| Compound | Case | Theory | Remark | Result |
|---|---|---|---|---|
| polar orthorhombic (space group No. 29, Pca2_1) HfO2 containing W on 12.5% of cation sites and compensating cation-site vacancies on 6.25% of cation sites | stress-free, Hf26W4O64 SQS supercell, one configuration | r2SCAN+rVV10 | not checked against measurements | a 5.258 Å; lattice constant b 4.996 Å; c lattice parameter 5.051 Å |
| bare amorphous InGaZnO4 | Al atom (bonded to 3 C, and to O of the surface) of intact adsorbed AlMe3, coverage 0.86 per nm² | r2SCAN ΔSCF on r2SCAN+rVV10 geometries | its lab check passed, but had no case like this; one small patch, and a learned potential made the glass; its calibration, in a metal, may not carry over; at best metastable, as a reacted form is lower | Al 2p3/2 XPS binding energy referred to the vacuum level of the surface before adsorption and calibrated to a single measured peak 78.79 eV |
| a-HfO2 (6.7 OH/nm²) | reaction [C4H9S]* + HfI4 → I* + [C4H9S]HfI3 at a full inhibitor layer of butanethiol (bound by BuSH + OH* → C4H9S* + H2O; 3.3 per nm²), less one molecule per cell,, 1.19 nm² supercell | optB88-vdW//r2SCAN+rVV10 | not checked against measurements; from a constrained structure, not a true saddle; one patch of a glass that a learned potential made | transition-state energy relative to the separated reactants -1.42 eV; surface reaction barrier starting from the adsorbed state 0.17 eV |
| amorphous WO3 with 4.1 OH per nm² (a model of tungsten's native oxide) | reaction [C4H9S]* + MoO2Cl2 → Cl* + [C4H9S]MoO2Cl at a full inhibitor layer of butanethiol (bound by BuSH + OH* → C4H9S* + H2O; 4.1 per nm²), less one molecule per cell,, 1.46 nm² cell, gas at 10 Pa | transition-state theory on optB88-vdW//r2SCAN+rVV10 | not checked against measurements; from a constrained structure, not a true saddle; one patch of a glass that a learned potential made; with estimated vibrations | Arrhenius activation energy for reaction from the adsorbed state (400 °C) 1.28 eV; log k (base 10, k in s⁻¹) for the surface reaction from the adsorbed state at 400 °C 3.7; log10 of the reaction probability at 400 °C -7.1 |
| wz-AlN with a cation-site B concentration of 12.5% | stress-free, Al42B6N48 SQS supercell, one configuration | r2SCAN | not checked against measurements | a 3.043 Å; c lattice parameter 4.883 Å |
| Ru(cymene)(tmm) adsorbed on Ru(0001) | cymene: p-cymene, tmm: trimethylenemethane | rev-vdW-DF2 | this method missed its lab check | adsorption energy E_ads (negative = bound) -1.80 eV; formation energy referenced to solid Ru and gas-phase CH4 and H2 12.57 eV |
| an O vacancy holding two H in amorphous In-Zn oxide (In:Zn = 1:3) | - | HISS | a learned potential made the glass; not checked against measurements | σ(Ea,min) over sites for a single metal-to-metal H hop, q = 0 0.34 eV |
| (2×1) phase of Cl-covered Si(001) | band of the antisymmetric Ge-H stretch of GeH3 bonded to Ge (2 modes per cell) at the reacting site after the step GeH4(g) + Cl* → GeH3* + HCl(g) (at a surface Ge atom next to Si), cell area 2.4 nm² | r2SCAN+rVV10 | the product may have lower forms | ⟨d⟩ of the stretching bonds 1.522 Å; bond-parallel Cartesian force constant k∥ between the two bonded atoms 16.4 eV/Å² |